With r²SCAN, we obtain for Ni2IrSn4 (space group C2/m) a PDOS(E_F) of nickel 3d orbitals per eV per atom of Ni of 0.50, a PDOS(E_F) of iridium 5d orbitals per eV per atom of Ir of 0.41, a PDOS(E_F) of tin 5s orbitals per eV per atom of Sn of 0.054 and a PDOS(E_F) of tin 5p orbitals per eV per atom of Sn of 0.34. Calculations on Np1 O6 Rb6 (space group No. 148) with r²SCAN yield a formation enthalpy of -2.06 eV per atom. Calculations on La3 Ni7 Rh2 (space group No. 166) with r²SCAN yield a Rh 4d orbital occupancy per atom of 8.3 and an occupied Rh 4d band centre relative to E_F of -2.60 eV. Calculations on Ru2O3F3 (space group R-3) with r²SCAN yield an energy above the convex hull of 23 meV/atom, a crystal binding energy relative to isolated atoms of 4.46 eV per atom and a mass density of 5.10 g/cm³. Calculations on Ba3 Sn11 (space group No. 71) with r²SCAN yield a Ba 5p orbital occupancy per atom of 6.0, an occupied Ba 5p band centre relative to E_F of -14.43 eV, a Sn 5s orbital occupancy per atom of 1.6, an occupied Sn 5s band centre relative to E_F of -6.98 eV, a Sn 5p orbital occupancy per atom of 2.7 and an occupied Sn 5p band centre relative to E_F of -2.98 eV. With r²SCAN, we obtain for B2 Mn1 Ta2 (space group No. 71) an unscreened free-carrier plasma energy ħω_p of 3.41 eV, a minimum principal-axis bare plasma energy ħω_p,min of 2.75 eV, a ħω of the lowest plasmon of 23.31 eV, a solar absorptance α_s (opaque) of 43 %, a daylight transmittance of a 10 nm film of 25 % and a spectral width of the indefinite-permittivity range of 0.00 eV. With r²SCAN, we obtain for Ag3 Mn1 Zn4 (space group No. 123) a saturation magnetic polarisation J_s of 0.35 T and a P(E_F) of -13 %. Calculations on cubic SrNiO3 with r2SCAN+U yield an interband ε_2 at 3 eV of 4.6 and an interband ε_2 at 5 eV of 0.63. Calculations on LaVN3 (space group P1) with r²SCAN yield an elastic stiffness constant C11 of 279 GPa, an elastic stiffness constant C12 of 106 GPa, an elastic stiffness constant C13 of 87.9 GPa, an elastic stiffness constant C22 of 216 GPa, an elastic stiffness constant C23 of 76.8 GPa and an elastic stiffness constant C33 of 266 GPa. With r2SCAN shifted to the HSE06 gap, we obtain for N2 O1 Sr1 W1 (space group No. 1) a RI (long-wavelength limit) of 2.87, an ion-clamped dielectric constant of 8.24, a real refractive index (589 nm) of 3.13, a long-wavelength refractive-index anisotropy of 0.259, a birefringence at 589 nm of 0.402 and an E_onset (direct absorption, α = 1/μm) of 1.63 eV. Calculations on C4H14F5InN2 (space group Ibam) with r2SCAN+rVV10 shifted to the HSE06 gap yield an a-axis refractive index at 589 nm of 1.52, an index of refraction for b-polarized light (589 nm) of 1.51 and a n_c(589 nm) of 1.52. With r2SCAN shifted to the HSE06 gap, we obtain for F5 K1 Na1 Tl1 (space group No. 15) a RI (long-wavelength limit) of 1.44, an ion-clamped dielectric constant of 2.08, a real refractive index (589 nm) of 1.46, a long-wavelength refractive-index anisotropy of 0.029, a birefringence at 589 nm of 0.031 and a V-number of 48. With r²SCAN, we obtain for B2 Fe3 Nb1 (space group No. 65) a color coordinate L* of 79, a CIELAB a* of 0.00, a b* value of 5 and a CIELAB chroma of 5. With r2SCAN shifted to the HSE06 gap, we obtain for Na2Si2O5 (space group P21/c) an E_onset (direct absorption, α = 1/μm) of 6.68 eV, a calculated onset–gap separation (E_onset − E_gap) of 0.35 eV, an E_onset (direct absorption, α = 10/μm) of 8.03 eV, a direct optical absorption coefficient α at λ = 589 nm of 0.00 per μm and an ideal solar cell efficiency for a 0.5 μm thick absorber with direct absorption only of 0.0 %. With r²SCAN, we obtain for Ga3 Mn1 Ni12 (space group No. 123) a zz component of the Mn electric-field-gradient tensor in its principal axis system of 0.06 ×10²¹ V/m², an electric field gradient asymmetry η at the manganese nucleus of 0.00, a magnitude of C_Q(Mn) of 0.447 MHz and a max. NQR freq. (Mn) of 0.134 MHz. With HSE, we obtain for H6 Mg1 Na4 (space group No. 9) a calculated smallest direct gap of 4.30 eV and a calculated SOC-corrected band gap of 4.30 eV. With r2SCAN+rVV10, we obtain for YGeTe4 (space group Cmc21) a DOS at the Fermi level of 0.32 per eV per atom. With HSE, we obtain for NiGeTe (space group P21/c) a calculated band gap E_g of 0.00 eV. Calculations on Bi2 Ti8 W1 (space group No. 12) with r²SCAN yield a formation enthalpy of -0.05 eV per atom. Calculations on WC-type TaAs with r²SCAN yield an elastic stiffness constant C11 of 262 GPa, an elastic stiffness constant C12 of 107 GPa, an elastic stiffness constant C13 of 148 GPa, an elastic stiffness constant C33 of 380 GPa and an elastic stiffness constant C44 of 186 GPa. With r²SCAN, we obtain for P5 Re2 (space group No. 2) an average atomic basin volume of rhenium from Bader analysis of 14.9 Å3 and an average atomic basin volume of phosphorus from Bader analysis of 16.0 Å3. Calculations on Ni8 Pd1 Sc3 (space group No. 160) with r²SCAN yield a formation enthalpy of -0.45 eV per atom. Calculations on Mg1 Mn1 Si1 (space group No. 129) with r²SCAN yield an elastic stiffness constant C11 of 132 GPa, an elastic stiffness constant C12 of 33.6 GPa, an elastic stiffness constant C13 of 38.5 GPa, an elastic stiffness constant C33 of 152 GPa, an elastic stiffness constant C44 of 48.3 GPa and an elastic stiffness constant C66 of 43.0 GPa. With r²SCAN, we obtain for Cd2 Hg1 (space group No. 139) an unscreened free-carrier plasma energy ħω_p of 8.01 eV, a minimum principal-axis bare plasma energy ħω_p,min of 7.95 eV, a ħω of the lowest plasmon of 7.38 eV, a Q_LSP (−ε′/ε″) at 633 nm of 1.1, a solar absorptance α_s (opaque) of 19 % and a daylight transmittance of a 10 nm film of 15 %.